Calculated properties

When the reaction Sc(Me-amd)Cp2* → Sc(Me-amd)(Cp)* + (Cp)* on Al/Sc-terminated Al3Sc(111) precovered with 6.9 H per nm² (2.03 nm² cell, Me-amd: N,N'-dimethylacetamidinate) is calculated with harmonic transition-state theory on rev-vdW-DF2 (remark: this method missed its lab check on clean surfaces' barriers; the search may have missed a lower arrangement of the layer; the barrier may be far too high, as the top wasn't joined to the reactant; any barrier to entering the layer is left out; no saddle, as the path falls straight to the products; may be too fast, as any rise to the separated fragments isn't counted), the base-10 logarithm of the reaction probability per incident gas molecule at 300 °C, if not blocked by the layer is -5.7. We ran r²SCAN+rVV10 on the etch step (*O)2SiF2 + H2O(g) → (*O)SiF2(OH) + *OH (H2O breaking the Si-O back bond; once the site has reacted with 2 HF) on bare α-quartz SiO2(0001), closed by siloxane bridges (surface unit cell of 1.44 nm²) and found that its product-state length of the new Si-O bond is 1.60 Å and its product-state length of the new O-H bond is 0.96 Å. We ran r2SCAN on a Zn atom (bonded to 5 O; 2.16 Å from the defect) at an O vacancy holding two H (charge +2; as one H on metal and a hydroxyl; the missing O was bonded to 1 Ga and 3 Zn; nearest metals Zn at 1.7 Å, Zn at 2.0 Å, Zn at 2.9 Å, Ga at 3.0 Å and Zn at 3.1 Å) in amorphous GaZnO_x (Ga/Zn = 1/2) (remark: such values missed their lab check; a learned potential made the glass; includes a lasting rearrangement of the glass) and found that its C_Q(⁶⁷Zn) is 17.4 MHz and its asymmetry parameter η of the electric field gradient tensor is 0.38. We ran r²SCAN+rVV10//rev-vdW-DF2 on the dissociation of Si(CH3)(OC(CH3)(CHC(CH3)(O)))* into SiOC(CH3)(CHC(CH3)(O))* and CH3* on the Pt(111) surface (remark: not checked against measurements) and found that its ΔE_rxn (species adsorbed separately) is 0.58 eV. When a Ga atom (bonded to 3 O at 1.93 to 2.13 Å; 1.5 Å from the defect's centre; 3.8 Å into the β-Ga2O3 from the interface) at an O vacancy (charge 0; 3.1 Å into the β-Ga2O3 from the interface) in a stack of β-Ga2O3(-201) capped with amorphous Al2O3 is calculated with r²SCAN ΔSCF on HSE06 geometries (remark: atoms' shifts narrowly missed their lab check; one small model of the interface; the glass has partly ordered), the Ga 2p CLS vs. the same atom with the defect absent is -0.94 eV. When a Cu_Hf center in zircon-type HfO4Si (N↑ − N↓ equivalent to 4 μB at q = +1 and 3 μB at q = 0) is calculated with HISS (remark: the same atoms are lower as another defect; the spin is unsure), the mass-weighted structural difference ΔQ = (Σ mi ΔR_i²)^½ between charge states +1 and 0 is 3.39 amu^½ Å and the maximum atomic displacement between charge states +1 and 0 is 0.24 Å. We ran r2SCAN on sodium interstitial in amorphous HfO2 (for q = +1, averaged over cells with only the lowest-energy site of each counted) (remark: a learned potential made the glass) and found that its q_Bader(Na) is 0.87 e and its total spin moment M_tot is 0.0 Bohr magnetons. We ran r²SCAN on HSE06 geometries on the (Ti_Hf–Ba_Hf) defect complex in monoclinic HfO2 [No. 14] (charge -1, spin 1/2, about C1 symmetry, nucleus: Hf with 7 O at 2.04 to 2.20 Å, 2.15 Å from the atom with the most spin) (remark: this charge is never the stable one) and found that its spin density integrated over the atom's Voronoi cell is -0.007 electrons. When an O atom (bonded to O and 2 Zr of the surface) of adsorbed atomic O on clean monoclinic ZrO2(-111) surface (0.75 nm⁻² coverage) is calculated with r²SCAN ΔSCF on r²SCAN+rVV10 geometries (remark: its lab check passed, but had no case like this; less sure, as electrons probably drifted into a level that the hole pulls down), the binding energy Eb of the oxygen 1s level with respect to the vacuum level of the surface without adsorbates (calibrated to one measured line) is 537.50 eV, the O 1s BE shift from the substrate signal is 2.35 eV and the final-state (screening) contribution to the O 1s binding energy shift from the substrate line is 0.36 eV. We ran RPBE at r²SCAN's lattice on the (S_C–S_C) defect complex in 4H-CSi (4H host, defect with charge +1 and Cs point-group symmetry) and found that its mean separation of the defect's sulfur atom from 3 neighbouring silicon atoms is 2.168 Å. We ran RPBE//rev-vdW-DF2 on the reaction SiH2I2* → SiH2I* + I* on Si-terminated tetragonal MoSi2(112) precovered with 4.0 PF3 per nm² (1.24 nm² cell) (remark: the layer has a lower arrangement that the search missed; the surface itself rearranges; counts from the reactant's rearranged layer; the top may be too high, as its layer is in a higher form than the reactant's; the search may have missed a lower arrangement of the layer; any barrier to entering the layer is left out; only an estimate, as no saddle converged) and found that its saddle-point energy with respect to the gaseous reactant is 1.15 eV. We ran PBEsol on vacancy-compensated Ba-doped Pca2₁ ZrO2, Ba on 6.25% of cation sites and vacancies on 3.12% of O sites (epitaxial constraint: polar phase (001), biaxial strain +2%, orientation of lowest energy for this phase, 1 SQS, Zr30Ba2O62) (remark: not checked against measurements) and found that its minimum pseudocubic lattice parameter is 5.005 Å, its intermediate edge length of the pseudocubic cell is 5.150 Å and its longest cell edge in the pseudocubic setting is 5.405 Å. When B on Si's site next to interstitial Mn in diamond cubic Si [Fd-3m] (net spin 5 μB at charge +1 and 4 μB at charge 0) is calculated with HISS (remark: such values missed their lab check), the relaxation energy in charge state +1, from the equilibrium geometry of charge state 0 is 0.10 eV, the Huang–Rhys S of the final charge state +1 after a vertical transition at the geometry of charge state 0 is 3.3, the effective mode energy in charge state +1, one-dimensional +1/0 configuration coordinate is 30 meV, the relaxation energy in charge state 0, from the equilibrium geometry of charge state +1 is 0.09 eV, the Huang–Rhys S of the final charge state 0 after a vertical transition at the geometry of charge state +1 is 3.0 and the effective mode energy in charge state 0, one-dimensional +1/0 configuration coordinate is 30 meV. We ran r²SCAN-D4//ωB97X-D3(BJ) on the addition reaction WO2Cl2 + HCOOH → WO(HCOO)(OH)Cl2 in the gas phase (remark: not checked against measurements) and found that its ΔrH(298 K) is -52.9 kJ/mol. When the reaction NH2* + H2O2 → OOH* + NH3 (surface group's replacement) on GaN(10-10), with one NH2 on each top Ga and one H on each top N (0.99 nm² cell) is calculated with HSE06-D3(BJ)//r²SCAN+rVV10 (remark: not checked against measurements), the energy change on reactant adsorption (adsorbed minus separated) is -0.84 eV, the reaction energy with reactants and products at infinite separation is -0.43 eV, the E(separated products) − E(separated reactants) at the best site found is -0.69 eV and the E(adsorbed products before desorption) − E(separated reactants) is 0.09 eV. We ran rev-vdW-DF2 on SiH4* + Cl* → SiH3* + HCl* on Rh(211) (5.6 Cl/nm² precoverage) (1.07 nm² surface supercell) (remark: not checked against measurements; an adsorbed state may be short-lived; only a state on top of the layer, and a chemisorbed one may have been missed; it may split as it lands) and found that its ΔE_rxn (species adsorbed separately) is -1.77 eV.